When Ag1 Mn1 O7 V2 (space group C2, No. 5) is calculated with r2SCAN+U, the C44 is 42.2 GPa, the C55 is 49.9 GPa, the C66 is 16.8 GPa, the C15 is 8.6 GPa, the C25 is 24.5 GPa and the C35 is 28.4 GPa.

When K1 Mo2 O8 Y1 (space group Pbcn, No. 60) is calculated with r²SCAN, the C44 is 17.4 GPa, the C55 is 26.1 GPa and the C66 is 12.0 GPa.

When C2H18N8O8P2 (space group P-1, No. 2) is calculated with r2SCAN+rVV10, the C24 is 2.4 GPa, the C25 is -0.8 GPa, the C26 is -15.5 GPa, the C34 is 6.0 GPa, the C35 is 1.7 GPa and the C36 is 1.5 GPa.

When Au1 Ca1 F6 (space group P-1, No. 2) is calculated with r²SCAN, the C11 is 81.7 GPa, the C12 is 11.1 GPa, the C13 is 30.6 GPa, the C22 is 61.8 GPa, the C23 is 48.6 GPa and the C33 is 80.9 GPa.

We ran r²SCAN on Sc1 Si2 (space group Cmcm, No. 63) and found that its C44 is 89.5 GPa, its C55 is 110 GPa and its C66 is 82.8 GPa.

When CrSi2-type TaGe2 is calculated with r²SCAN, the C11 is 294 GPa, the C12 is 78.1 GPa, the C13 is 80.8 GPa, the C33 is 421 GPa and the C44 is 112 GPa.

When F6 Fe1 Ge2 (space group C2/c, No. 15) is calculated with r2SCAN+U+rVV10, the C11 is 44.8 GPa, the C12 is 22.1 GPa, the C13 is 18.3 GPa, the C22 is 55.8 GPa, the C23 is 23.1 GPa and the C33 is 52.1 GPa.

When La4 P3 Se1 (space group Cmmm, No. 65) is calculated with r2SCAN+rVV10, the C44 is 33.0 GPa, the C55 is 78.0 GPa and the C66 is 33.1 GPa.

When Ni5ZnB2 (space group Immm) is calculated with r²SCAN, the C44 is 86.9 GPa, the C55 is 129 GPa and the C66 is 107 GPa.

We ran r²SCAN on Ni4Si (space group I4/m) and found that its C11 is 321 GPa, its C12 is 195 GPa, its C13 is 203 GPa, its C33 is 295 GPa, its C44 is 110 GPa and its C66 is 93.5 GPa.

When B2 Ca2 Ge1 O7 (space group P-421m, No. 113) is calculated with r²SCAN, the C11 is 283 GPa, the C12 is 109 GPa, the C13 is 74.0 GPa, the C33 is 236 GPa, the C44 is 71.5 GPa and the C66 is 100 GPa.

When Fe3 Mn2 O24 P6 V1 (space group R3, No. 146) is calculated with r2SCAN+U, the C11 is 233 GPa, the C12 is 105 GPa, the C13 is 87.8 GPa, the C33 is 202 GPa, the C44 is 47.9 GPa and the C14 is -0.3 GPa.